| compound | functional | remark | result |
|---|---|---|---|
| amorphous silicon potassium oxide (K/(Si+K) = 0.3) | r2SCAN+rVV10 | a learned potential made the glass | material density 2.267 g/cm³; Young's modulus 41.1 GPa; cation coordination number (mean) 4.83; mean bond distance 2.169 angstrom; ΔE_form -2.84 eV atom⁻¹ |
| amorphous silicon magnesium oxide (Mg/(Si+Mg) = 0.3) | r²SCAN | a learned potential made the glass | energy of formation per atom -2.903 eV atom⁻¹ |
| a-S-As-Te (29 at.% As and 14.2 at.% Te, balance S) | r2SCAN+D3 | a learned potential made the glass | energy of formation per atom -0.00477 eV atom⁻¹ |
| amorphous boron sodium silicon germanium oxide (Na/(B+Na+Si+Ge) = 0.25, Si/(B+Na+Si+Ge) = 0.22, Ge/(B+Na+Si+Ge) = 0.16) | r²SCAN | a learned potential made the glass | static dielectric constant 5.31 |
| amorphous Hf57Ti43 oxide | r2SCAN+rVV10 | a learned potential made the glass | material density 7.205 g/cm³; Young's modulus 130 GPa; cation coordination number (mean) 6.08; mean bond distance 2.042 angstrom; ΔE_form -3.54 eV atom⁻¹ |
| amorphous gallium germanium tungsten oxide (Ge/(Ga+Ge+W) = 0.29, W/(Ga+Ge+W) = 0.2) | r2SCAN with HSE06's shift | a learned potential made the glass | calculated Tauc gap 4.34 eV; n at 633 nm 1.813 |
| a-S-As-Ge (39 at.% As and 21 at.% Ge, balance S) | HSE | a learned potential made the glass | calculated Eg (without band tails) 2.19 eV |
| amorphous lanthanum hafnium zirconium oxide (Hf/(La+Hf+Zr) = 0.35, Zr/(La+Hf+Zr) = 0.29) | r2SCAN+rVV10 | a learned potential made the glass | material density 7.061 g/cm³; Young's modulus 119 GPa; cation coordination number (mean) 6.56; mean bond distance 2.265 angstrom; ΔE_form -3.75 eV atom⁻¹ |
| Co-Ta metallic glass (16 at.% Ta, balance Co) | r²SCAN | a learned potential made the glass | material density 10.89 g/cm³; ⟨CN⟩ 12.5; mean bond distance 2.575 angstrom; ΔE_form 0.0650 eV atom⁻¹ |
| amorphous zinc gallium tin silicon oxide (Ga/(Zn+Ga+Sn+Si) = 0.27, Sn/(Zn+Ga+Sn+Si) = 0.2, Si/(Zn+Ga+Sn+Si) = 0.09) | r2SCAN+rVV10 | a learned potential made the glass | material density 5.474 g/cm³; Young's modulus 105 GPa; cation coordination number (mean) 4.67; mean bond distance 1.958 angstrom; ΔE_form -1.88 eV atom⁻¹ |
| amorphous As19S44Se37 | r2SCAN+rVV10 | a learned potential made the glass | material density 3.314 g/cm³; Young's modulus 11.4 GPa; ⟨CN⟩ 2.19; mean bond distance 2.275 angstrom; ΔE_form 0.0343 eV atom⁻¹ |
| a-S-Ag-Ge-Si (20 at.% Ag, 19 at.% Ge and 11 at.% Si, balance S) | r2SCAN with HSE06's shift | a learned potential made the glass; this method failed a lab check: Tauc gap, between like materials | calculated Tauc gap 1.56 eV |
| amorphous silicon lanthanum titanium yttrium oxide (La/(Si+La+Ti+Y) = 0.17, Ti/(Si+La+Ti+Y) = 0.16, Y/(Si+La+Ti+Y) = 0.05) | r²SCAN | a learned potential made the glass | static dielectric constant 9.97 |
| a-Se-Si-Ga-As (36 at.% Si, 9 at.% Ga and 6 at.% As, balance Se) | r2SCAN with HSE06's shift | a learned potential made the glass | n at 1550 nm 2.568 |
| a-SiLaAlON (17.5 at.% Si, 14 at.% La, 7.4 at.% Al, 48.8 at.% O and 12.2 at.% N) | HSE | a learned potential made the glass | calculated band gap (tail states included) 4.45 eV |
| a-As-Te-Se-Ge (30 at.% Te, 20 at.% Se and 5 at.% Ge, balance As) | r²SCAN | a learned potential made the glass | static dielectric constant 17.1 |